First-principles data

Crystal	Symmetry	System	Method	Remark	Result
rhombohedral ordered In0.5Ga0.5Se	R3m, No. 160	-	PBE+D3(BJ)	-	density ρ 5.303 g/cm3; mean nearest-neighbor separation 2.572 angstrom; unit-cell parameter a 3.897 angstrom; unit-cell edge length c 24.46 angstrom; mean distance between the selenium site and the 3 closest atoms 2.574 angstrom
orthorhombic ordered Ta0.25Nb0.75O2	Cmmm, No. 65	-0.5% strain applied along the [001] axis	SevenNet-0 (machine-learned potential)	-	volume 12.2 Å³ per atom
rhombohedral KO2Sc	R-3m, No. 166	-3% strain applied along the [1-100] axis	DFT (PBEsol)	without LO-TO splitting	highest phonon wavenumber at q = 0 (without LO–TO splitting) 531 cm-1
orthorhombic O8SiZr3	Pmm2, No. 25	-	DFT (PBEsol)	doubtful	hole effective mass (harmonic mean over directions) 1.426 mₑ